Simulation summary

formula; space group; case; functional; remark; result
initially bare Si(100), with buckled dimers (p(2×2)), after adsorbing 6.8 F per nm²; -; removal of one surface atom as SiF(g), 1.18 nm² cell; RPBE//r2SCAN+rVV10; "not checked against measurements; an upper bound"; lowest-energy removal cost among the sites examined, any ligands taken off the surface 5.13 eV
star-C4 adsorbed on Ru(10-15); -; star-C4: three bare carbon atoms around a fourth; optB88-vdW//rev-vdW-DF2; the same calculation in rev-vdW-DF2 missed its lab check; ΔE_f [CH4(g)/H2(g) reference] 6.28 eV
non-crystalline In-Ga oxide of metal composition In:Ga = 3:1; -; "O atom (neighbours Ga at 1.88 Å (which has 4 O), Ga at 1.91 Å (4 O), In at 2.19 Å (5 O), In at 2.55 Å (6 O); 2.25 Å from the defect) at an O vacancy (charge +2; the missing O was bonded to 4 In and 1 Ga; nearest metals Ga at 2.2 Å, In at 2.2 Å, In at 2.4 Å, In at 2.5 Å and In at 2.6 Å), 1 eV broadening, energy scale calibrated to ZnO's measured peak"; r2SCAN with half a core hole; "such values missed their lab check; a learned potential made the glass; includes a lasting rearrangement of the glass"; "O K-edge absorption onset at a cross section of 0.25 Mb 532.28 eV; normalized first moment of the O K-edge XAS spectrum over 528–548 eV 538.79 eV; X-ray absorption peak energy E_p (O K edge, 1st of 2 peaks) 535.8 eV; energy of the 2nd of 2 peaks in the O K-edge XANES 539.8 eV"
bilayer of α-In2Se3-type Ga2S3 (fourfold side up) on α-In2Se3-type Ga2S3 (fourfold side down) sliding from AbBcA BcAaB to AbBcA CaBbC stacking; -; sites lettered from the bottom, anions in capitals; optB86b-vdW; "not checked against measurements; sensitive to the choice of valence shells"; "interlayer binding energy (in AbBcA BcAaB stacking) 20.56 meV/Å²; peak interlayer shear stress (out of AbBcA BcAaB stacking) 391 MPa"
AbA-CaC stacking configuration of an R-type WS2-on-MoS2 bilayer; -; sites lettered from the bottom, anions in capitals, strained to a common lattice; rev-vdW-DF2 with spin-orbit coupling; not checked against measurements; "E_v(Γ) vs. top-surface vacuum level -5.575 eV; proportion of the valence-band-edge state localised in layer 1 from the bottom 45 %; proportion of the valence-band-edge state localised in layer 2 from the bottom 55 %; E_CBM(K) − E_vac (top side) -4.339 eV; layer 1 character of the conduction-band minimum (bottom layer = 1) 100 %; layer 2 character of the conduction-band minimum (bottom layer = 1) 0.00 %"
IrAl; Pm-3m; Ge on Al's site at the antiphase boundary on (110), with a shift of 1/2[1-11], after sliding sideways from the ideal structure; DFT (r2SCAN); "not checked against measurements; the reference site may not be converged"; ΔE_seg (site adjacent to the fault plane, nearest position, negative = segregation favored) -1.332 eV
hydroxylated monoclinic HfO2 (-111) facet with 2.3 terminal OH and 2.3 μ-OH groups per nm²; -; "surface Hf atom (bonded to 6 O, and to Cl of the adsorbate; 1.8 Å below the adsorbate-free surface's top heavy atom; one of 2 alike) beside intact adsorbed Si(nPr)Cl3, coverage 0.76 per nm²"; r2SCAN ΔSCF on r2SCAN+rVV10 geometries; "its lab check passed, but had no case like this; at best metastable, as a reacted form is lower; less sure for a transition metal in a compound"; "E_B(Hf 4f7/2) − E_B(substrate Hf 4f7/2) 0.06 eV; Hf 4f7/2 XPS shift due to initial-state effects, measured from the substrate's own peak 0.05 eV; final-state term of ΔE_B(Hf 4f7/2) relative to the substrate peak 0.01 eV"
surface-bound Al(CH3CH(CH2)CH3)Br2 on the (110) facet of gamma-phase TiAl terminated by aluminum atoms; -; -; rev-vdW-DF2; -; "change in zero-point energy upon adsorption -0.02 eV; net Bader charge of the adsorbate -1.10 e; Δφ on adsorption at 1.37 nm² per adsorbate 0.34 eV; highest unscaled harmonic adsorbate frequency ω_max 2989 cm⁻¹"
CuInP2S6-structured CuInP2S6 in the monolayer limit; -; at +4% biaxial strain, relaxed from a polar start, dipole pointing up; DFT (r2SCAN); not checked against measurements; "a-axis lattice constant 6.359 Å; distance between the top and bottom atomic planes 3.32 Å; out-of-plane polarization P_2D (positive upward) 4.610 pC/m; V(top vacuum) − V(bottom vacuum) 0.521 V; mean in-plane 2D stress (positive if tensile) 2.99 N/m"
normal O site near the interface of an amorphous SiO2 film on amorphous InGaZnO4; -; 3.0 Å into the amorphous SiO2 from interface 2, total charge +1, reaction: O-H → H on another O, sought towards the channel's middle; DFT (r2SCAN); "one path at one site in one model; not checked against measurements"; "forward activation energy 0.12 eV; activation energy for the reverse reaction, E_a,r 0.29 eV; reaction energy ΔE_r (E_FS − E_IS) -0.18 eV"
amorphous Al2O3 with 7.2 OH per 100 Å² of surface; -; "reaction O-[C3H9Si]* + MoCp2H2 → O-MoH(C5H5)2* + [C3H9Si]H (MoCp2H2 = bis(cyclopentadienyl)dihydridomolybdenum) at a full inhibitor layer of (dimethylamino)trimethylsilane (bound by SiMe3(NMe2) + H* → SiC3H9* + C2H7N; 2.7 per nm²), 1.11 nm² cell, gas at 10 Pa"; transition-state theory on ωB97M-V//r2SCAN+rVV10; "not checked against measurements; one patch of a glass that a learned potential made; the slab has a lower form; with estimated vibrations"; log10 k in s⁻¹ for the product desorption step at 250 °C 12.7
vacuum-separated Hf0.5Zr0.5O2 (010) slab containing 8 cation planes and constructed from the non-centrosymmetric orthorhombic structure (space group Pca2_1); -; polar axis c, Hf and Zr in alternate planes, with 2 H2O taken up on each face per 27 Å² cell; HSE06 on r2SCAN+rVV10 geometries; "not checked against measurements; sensitive to the arrangement of H; the k-mesh can miss a band edge"; average bulk-based EA of the two surfaces 2.07 eV
gas-phase dissociation GeH3(SMe) → GeH2(SMe) + H; -; -; r2SCAN-D4//ωB97X-D3(BJ); not checked against measurements; bond dissociation energy at 0 K 3.27 eV
Pt(111), with a quarter layer of O in fcc hollows (2×2); -; "etch step *Pt + *OH + HF(g) → *Pt-F + H2O(g) (HF turning OH into H2O; once the site has reacted with 1 HF), 1.07 nm² cell"; r2SCAN+rVV10; its electronic state is in doubt; "Bader charge of the reacting O atom at the transition state -1.07 e; Bader charge of the reacting F atom at the transition state -0.73 e; Bader charge of the reacting H atom at the transition state 0.73 e"
InGaZnO4 (amorphous, quench rate = 3 K/ps); -; "O atom (bonded to 2 In, 1 Ga and 1 Zn; 3.70 Å from the defect) at interstitial H (charge +1; as a hydroxyl; nearest metals Ga at 2.3 Å, In at 2.5 Å, In at 2.8 Å, In at 3.1 Å and Zn at 3.2 Å)"; DFT (r2SCAN); "not checked against measurements; a learned potential made the glass; without the cell's charged background, about 0.2 eV higher per unit of positive charge; with the core hole its sign may differ"; "initial-state ΔBE(O 1s) vs. the O mean in the defect-free film 0.17 eV; O 1s binding energy shift in the initial-state approximation, relative to the same atom without the defect -0.05 eV"
Sc–Ir pair (neutral atoms, isolated); -; lowest electronic state found, head-on collision, by centre-of-mass energy; scalar-relativistic PBE0; not checked against measurements; "distance of closest approach r_0 at E = 300 eV 0.845 Å; distance of closest approach r_0 at E = 1000 eV 0.628 Å; distance of closest approach r_0 at E = 3000 eV 0.4471 Å"